Q: What does HSE03 give for Sb4Se4BrCl3 in P3m1 (remark: doubtful: it includes the strain energy of another functional's geometry)?
A: The enthalpy of mixing ΔH_mix from the P3m1 end members SbSeCl and SbSeBr is -0.312 meV atom⁻¹.